Simulation summary

When the reaction Si2H6(g) + Cl* → SiH3* + SiH3Cl(g) (exchange with a surface group; the two bonds swap partners) at a surface Si atom on Cl/Si(111) (1.15 nm² supercell) is calculated with r2SCAN+rVV10, the length of the new Si-Si bond in the product is 2.37 Å.
We ran r2SCAN+rVV10 on the reaction SiH2Cl2(g) → SiH2Cl* + Cl* (dissociative adsorption) at the two atoms of one dimer (bare Si and bare Si) on Si(001)-2×1 with H background coverage around the reaction site and one Ge atom just beneath that site (2.36 nm² surface cell) and found that its length of the new Si-Si bond in the product is 2.33 Å and its length of the new Cl-Si bond in the product is 2.09 Å.
We ran r2SCAN+rVV10 on the reaction SiCl2(g) + H* → SiHCl2* (insertion in a surface bond) at a surface Si atom at a step's edge on stepped H-terminated 4H-SiC(000-1) surface with bilayer-high steps (2.62 nm² surface cell) and found that its length of the new Si-Si bond in the product is 2.41 Å and its length of the new Si-H bond in the product is 1.48 Å.